Computed values

When unstrained MnAlGe (Cu2Sb type, P4/nmm) is measured, the ordered moment is 1.7 μB (for Mn, M(I) site). At the rev-vdW-DF2 level, Cu2Sb-type manganese aluminum germanide (+2% (110) biaxial strain, out-of-plane dimension fixed) shows a D(E) averaged from about 0.2 eV below to about 0.2 eV above EF of 0.602 states/eV per atom, a spin polarisation in the vicinity of the Fermi level of -18.56 %, a maximum local spin moment of 2.004 μ_B, a total energy per atom referenced to zero strain of 10.37 meV atom⁻¹ and a mean in-plane stress (negative in compression) of 5.280 GPa. According to r2SCAN+rVV10, tetragonal SrLa2S2F4 (space group I4/mmm) ((001) biaxial strain, ε = +0.5%) has a total energy per atom referenced to zero strain of 0.438 meV atom⁻¹ and a mean in-plane stress (negative in compression) of 0.777 GPa. At the DFT (PBEsol) level, cubic Zr2MoAu (space group Fm-3m) (+3% (001) biaxial strain, out-of-plane dimension fixed) shows a minimum optical phonon frequency ω_min at the Γ point (imaginary modes negative) of 106.4 1/cm. According to DFT (PBEsol), orthorhombic barium hexafluorotitanate (space group Cmme) has a volume of 13.7 A^3/atom. According to HSE06 hybrid DFT, tetragonal ordered In0.25Ga0.25Al0.5N (space group I-4) ((001) biaxial strain, ε = +3%) has a calculated energy gap of 3.06 eV. At the HSE06 hybrid DFT level, orthorhombic Rb2PtSe2 (space group Immm) ((100) biaxial strain, ε = +2.4%) shows a calculated minimum direct energy gap of 2.621 eV, a total energy per atom referenced to zero strain of 5.428 meV atom⁻¹ and a mean in-plane stress (negative in compression) of 1.192 GPa. According to vdW-DF3-opt1, rhombohedral tetraindium tritelluride (space group R-3m) has a D(E) averaged from about 0.2 eV below to about 0.2 eV above EF of 0.498 states/eV per atom. At the HSE06+D3(BJ) level, orthorhombic TeOF2 (space group Pca21) shows a calculated minimum direct energy gap of 4.729 eV. At the rVV10 level, hexagonal WPtMo2S8 (space group P-6m2) shows an elastic constant C33 of 52.39 GPa, an elastic constant C44 of 11.34 GPa and a VRH Poisson's ratio of 0.272. At the DFT (PBEsol) level, tetragonal Zr2As (space group I4/mmm) (uniaxial strain ∥ [001]: +2%) (remark: without LO-TO splitting) shows a highest-frequency Γ mode without LO–TO splitting of 282 1/cm. At the r2SCAN meta-GGA level, tetragonal SrMoF6 (space group I4/m) shows a maximum local spin moment of 1.277 μ_B. According to DD-r2SCANH, orthorhombic Cs2TiSe3 (space group Cmcm) has a calculated minimum direct energy gap of 2.475 eV. According to HSE06 hybrid DFT, hexagonal Ba2NiZnAs2 (space group P-6m2) has a D(E) averaged from about 0.2 eV below to about 0.2 eV above EF of 0.492 states/eV per atom. At the r2SCAN meta-GGA level, Mg2PtO4 (space group Pbam) shows a volume of 10.2 A^3/atom. According to SevenNet-0 (machine-learned potential), cubic lithium antimonide (+3% (001) biaxial strain, out-of-plane dimension fixed) has a total energy per atom referenced to zero strain of 6.974 meV atom⁻¹ and a mean in-plane stress (negative in compression) of 1.898 GPa. According to DFT (PBEsol), Sc3CuAl3Si2 (space group P-62m) has a volume of 16.4 A^3/atom. According to HISS, cubic ordered NaTa0.75Nb0.25O3 (space group Im-3m) has a calculated energy gap of 4.25 eV. At the r2SCAN meta-GGA level, tetragonal CoMn (space group P4/mmm) shows a volume of 12.1 A^3/atom. At the HSE12 level, Ba2PtO4 (space group Pbam) shows a minimum optical phonon frequency ω_min at the Γ point (imaginary modes negative) of 56.06 1/cm. At the GLLB-SC level, rhombohedral Na2TiTeO6 (space group R3) ((0001) biaxial strain, ε = -1.6%) shows a calculated energy gap of 5.34 eV. At the MACE-MPA-0 (machine-learned potential) level, BaAuZn2Ga (space group Imm2) (at 2 GPa) shows a volume of 22.3 A^3/atom. According to GFN1-xTB (tight binding), In6PAs4Sb (space group Pmm2) has a minimum optical phonon frequency ω_min at the Γ point (imaginary modes negative) of -27.65 1/cm. According to GW (G₀W₀@r2SCAN), tetragonal Al6PAs5 (space group P-4m2) (at p = 2 GPa) has a calculated minimum direct energy gap of 2.205 eV. According to HSE06 hybrid DFT, triclinic SnGe7Si4 (space group P1) ((001) biaxial strain, ε = -0.8%) has a calculated energy gap of 0.89 eV.